Computed values

| Formula | Symmetry | System | Method | Remark | Specific surface energy [J/m²] |
|---|---|---|---|---|---|
| Ti₂VSi₃(010) | Amm2 | 7.5 Å film | DFT-r2SCAN | - | 2.15 |
| Hf₂NbVN₄(010) | Cm | 6.2 Å film | optPBE-vdW | doubtful: it includes the strain energy of another functional's geometry | 2.67 |
| LiYCu₂P₂(10-10) | P-3m1 | 6.8 Å film | DFT-HSE06 | doubtful: it includes the strain energy of another functional's geometry | 1.51 |
| MgCd₂SSe₂(010) | Cmc2₁ | 10.9 Å film | DFT-PBEsol | - | 0.39 |
| MgTbNi(001) | Cmcm | 7.9 Å film | DFT-PBEsol | - | 1.23 |
| V4N2PAs | P-6m2 | (11-20) surface, 4.5 Å film | DFT-PBEsol | - | 1.89 |
| sodium carbodiimide(100) | C2/m | 14.2 Å film | rev-vdW-DF2 | doubtful: it includes the strain energy of another functional's geometry | 0.73 |
| Rb₂CdZn₂S₄(010) | C2/m | 7.7 Å film | r²SCAN+D4 | - | 0.62 |
| YSc2Pd3 | P4/mmm | (110) surface, 7.1 Å film | PET-OMAD-S (machine-learned potential) | - | 1.13 |
| Hf2ZrTiN2 | Amm2 | (010) surface, 15.0 Å film | DFT (LDA) | doubtful: it includes the strain energy of another functional's geometry | 2.71 |
| PdNi3 | R-3m | (11-20) surface, 6.4 Å film | PET-OMat-S (machine-learned potential) | - | 1.93 |
| ZrNiGe(10-10) | P6₃mc | 10.6 Å film | r²SCAN+rVV10 | - | 2.61 |
| Zn₃SeTe₂(010) | Cc | 12.6 Å film | PET-OMat-S (machine-learned potential) | - | 0.26 |
| Au5Cu | P-62m | (10-10) surface, 4.2 Å film | EAM (force field) | - | 1.26 |
| Ti₅CrRh₄(110) | P4/mmm | 8.4 Å film | MACE-MPA-0 (machine-learned potential) | - | 1.89 |
| thallium nickelate(001) | Pnma | 10.4 Å film | DFT-r2SCAN | - | 1.14 |